DFT results

formula & space group & theory & volume [Å³ per atom] \\
\hline
Co3Ag & P-6m2 & DFT (PBEsol) & 12 \\
Pb4O2SBr2 & C2/m & r2SCAN+rVV10 & 25 \\
Rh2Ga5 & C2/c & PET-OMAD-S (machine-learned potential) & 16 \\
intermetallic NiPdAuZn3 & I4/mmm & HISS & 14 \\
intermetallic Sc5CuZn4 & P4/mmm & DFT (PBEsol) & 18 \\
LaScRhSi2 & I-4m2 & r2SCAN meta-GGA & 20 \\
intermetallic SrAu3 & R-3m & AM05 & 24 \\
germylpotassium (KGeH3) & P2_1/m & LAK & 17 \\
Co12NiPd3 & P-6m2 & DFT (PBEsol) & 11 \\
RbCdBiCl6 (rubidium cadmium bismuth chloride) & P312 & DFT-LDA & 30 \\
K4Ca4AsP3 & I4mm & DFT (PBEsol) & 31 \\
intermetallic Zr4Au4Al3Ga & P-43m & DFT (PBEsol) & 20 \\